{"formula": "GaAl2B2P4N", "sg": "Imm2", "xc": "TM", "electron band mass [m₀]": 0.34}
{"formula": "LiSbO₂", "sg": "#129", "xc": "DFT (r2SCAN)", "electron band mass [m₀]": 0.29}
{"formula": "Ga₂Si₂O₇", "sg": "#12", "xc": "DFT (PBEsol)", "electron band mass [m₀]": 0.37}
{"formula": "Si₂Sb₂Te₃S₃", "sg": "#1", "xc": "LMBJ", "remark": "doubtful", "electron band mass [m₀]": 0.45}